Computed values

When a Ga atom (with a share of the trapped electrons; neighbours O at 1.86, 1.89 and 1.95 Å; nearest metal Ga at 2.58 Å; 1.44 Å from the defect) at an O vacancy holding one H (charge -1; as H on metal; the missing O was bonded to 2 Ga and 1 Zn; nearest metals Ga at 1.4 Å, Ga at 1.4 Å, Zn at 1.9 Å, Ga at 3.8 Å and In at 3.8 Å) in InGaZnO4 in a low-density amorphous state at 5.24 g/cm³ is calculated with LAK ΔSCF on r²SCAN geometries (remark: not checked against measurements; a learned potential made the glass; metals trap two of the electrons, and in HSE06 such forms are almost never as stable as charge +1; without the cell's charged background, about 0.2 eV higher per unit of positive charge), the Ga 2p core-level binding energy shift relative to the Ga average in the defect-free film is -0.41 eV.
When a Ga atom (bonded to 4 O at 1.82 to 1.88 Å; 2.7 Å from the defect's centre; 5.8 Å into the amorphous InGaZnO4 from the interface) at an O vacancy (charge +2; 6.5 Å into the amorphous InGaZnO4 from the interface) in a stack of a-HfO2/a-InGaZnO4 stack is calculated with r²SCAN ΔSCF on HSE06 geometries (remark: atoms' shifts narrowly missed their lab check; one small model of the interface), the Ga 2p BE shift vs. the same atom without the defect is 0.46 eV.
We ran r²SCAN ΔSCF on a Ga atom (with a share of the trapped electrons; neighbours O at 1.88, 1.92 and 1.98 Å; nearest metal In at 2.69 Å; 1.51 Å from the defect) at an O vacancy (charge 0; the missing O was bonded to 1 In, 1 Ga and 1 Zn; nearest metals Ga at 1.5 Å, In at 1.9 Å, Zn at 2.5 Å, Ga at 3.4 Å and Zn at 3.5 Å) in In-Ga-Zn oxide (amorphous, 2:1:1 metal atomic ratio) (remark: not checked against measurements; a learned potential made the glass) and found that its Ga 2p core-level binding energy shift relative to the Ga average in the defect-free film is -0.41 eV.
We ran r²SCAN ΔSCF on a pair made of Ga replacing Sn and an O monovacancy in tetragonal rutile tin(IV) oxide (charge +1, atom: Ga with 5 O at 1.84 to 1.98 Å, part of the defect) (remark: such values missed their lab check, which had only other elements) and found that its ΔE_B(Ga 2p) relative to Ga_Sn (q = -1) is 0.91 eV, its initial-state Ga 2p binding-energy shift with respect to the Ga_Sn defect with charge -1 is 0.95 eV and its final-state relaxation contribution to the Ga 2p BE shift (reference: Ga on the Sn sublattice at charge -1) is -0.04 eV.
When a Ga atom (bonded to 2 Si at 2.36 Å and 2 P at 2.41 Å; at the interface) in a stack of coherent GaP/Si(001) heterostructure with GaP strained to the substrate is calculated with HSE06 ΔSCF (remark: atoms' shifts narrowly missed their lab check; one small model of the interface), the E_B − ⟨E_B⟩ for Ga 2p (average taken inside the GaP) is -0.75 eV.
We ran r²SCAN ΔSCF on a Ga atom (neighbours O at 1.82, 1.87, 2.06 and 2.34 Å; H at 1.55 Å; nearest metal Ga at 2.87 Å; 1.55 Å from the defect) at an O vacancy holding two H (charge 0; as two H on metals; the missing O was bonded to 1 In and 2 Ga; nearest metals Ga at 1.9 Å, Ga at 2.0 Å, In at 2.3 Å, In at 3.2 Å and Ga at 3.2 Å) in amorphous In-Ga-O with In:Ga = 3:1 (remark: not checked against measurements; a learned potential made the glass) and found that its Ga 2p core-level binding energy shift relative to the Ga average in the defect-free film is 0.03 eV.
We ran HSE06 ΔSCF on r²SCAN geometries on As replacing O in β-gallium sesquioxide in C2/m (charge -1, on the O site with 3 Ga at 1.84 to 1.94 Å, atom: Ga with 3 O at 1.85 to 1.87 Å and 1 As at 2.25 Å, 2.2 Å from the defect) (remark: such values missed their lab check, which had only other elements) and found that its gallium 2p core-electron binding energy minus its value at the same site in the defect-free lattice is -0.75 eV and its Ga 2p core-level shift with respect to the site-averaged pristine bulk value is -0.70 eV.
We ran HSE06 ΔSCF on a Ga atom (bonded to 3 As at 2.38 to 2.44 Å; 3.2 Å from the defect's centre; 3.9 Å into the In0.5Ga0.5As from the interface) at an As vacancy (charge +1; 1.9 Å into the In0.5Ga0.5As from the interface) in a stack of Al2O3 on the cation-terminated In0.5Ga0.5As(001) surface (remark: atoms' shifts narrowly missed their lab check; one small model of the interface; the alloy is an ordered stand-in) and found that its Ga 2p core-level shift (CLS) from the mean binding energy inside the In0.5Ga0.5As in the absence of the defect is 0.48 eV.
We ran r²SCAN ΔSCF on the nearest metal to an H on metal at interstitial H (charge -1) in amorphous Ga-Zn-O with Ga:Zn = 5:1 (remark: not checked against measurements; a learned potential made the glass; without the cell's charged background, about 0.2 eV higher per unit of positive charge; some sites include a lasting rearrangement of the glass; most sites probably have a lower form) and found that its mean shift in Ga 2p core-electron binding energy (ΔCEBE) across 7 sites where the atom is gallium, measured from that element's average in the defect-free film is -0.24 eV, its minimum Ga 2p core-level binding-energy shift over 7 Ga sites (relative to the Ga mean in the defect-free film) is -0.66 eV, its Ga 2p core-level binding energy shift relative to the Ga average in the defect-free film (maximum over 7 sites where the atom is Ga) is 0.18 eV, its chemical shift of the Ga 2p binding energy with respect to its average in the defect-free film, averaged over the 3 Ga atoms bound to 3 O and 1 H is -0.02 eV and its chemical shift of the Ga 2p binding energy with respect to its average in the defect-free film, averaged over the 3 Ga atoms bound to 4 O and 1 H is -0.41 eV.
We ran LAK ΔSCF on r²SCAN geometries on a Ga atom (neighbours O at 1.87, 1.87 and 1.89 Å; H at 1.56 Å; nearest metal Ga at 3.18 Å; 1.56 Å from the defect) at interstitial H (charge -1; as H on metal; nearest metals Ga at 1.6 Å, Ga at 2.5 Å, Ga at 2.5 Å, In at 2.9 Å and Ga at 3.2 Å) in amorphous In-Ga-O with In:Ga = 1:1 (remark: not checked against measurements; a learned potential made the glass; usually not the lowest form at this charge; without the cell's charged background, about 0.2 eV higher per unit of positive charge) and found that its Ga 2p core-level binding energy shift relative to the Ga average in the defect-free film is -0.25 eV.
When a Ga atom (with a share of the trapped electrons; neighbours O at 1.94, 1.97 and 1.98 Å; nearest metal Zn at 2.46 Å; 1.47 Å from the defect) at an O vacancy (charge 0; the missing O was bonded to 1 In, 1 Ga and 2 Zn; nearest metals Ga at 1.5 Å, Zn at 1.5 Å, Zn at 2.3 Å, In at 2.7 Å and Ga at 3.4 Å) in In-Ga-Zn oxide (amorphous, 1:3:2 metal atomic ratio) is calculated with HSE06 ΔSCF on r²SCAN geometries (remark: not checked against measurements; a learned potential made the glass), the Ga 2p core-level binding energy shift relative to the Ga average in the defect-free film is -0.15 eV.
When a Ga atom (with a share of the trapped electrons; neighbours O at 1.94, 2.01, 2.06 and 2.10 Å; nearest metal Ga at 2.44 Å; 1.48 Å from the defect) at an O vacancy holding one H (charge -1; as H on metal; the missing O was bonded to 3 Ga; nearest metals Ga at 1.5 Å, Ga at 1.6 Å, Ga at 2.1 Å, Ga at 2.7 Å and Ga at 3.4 Å) in In-Ga-Zn oxide (amorphous, 1:4:1 metal atomic ratio) is calculated with LAK ΔSCF on r²SCAN geometries (remark: not checked against measurements; a learned potential made the glass; metals trap two of the electrons, and in HSE06 such forms are almost never as stable as charge +1; without the cell's charged background, about 0.2 eV higher per unit of positive charge), the Ga 2p core-level binding energy shift relative to the Ga average in the defect-free film is -0.66 eV.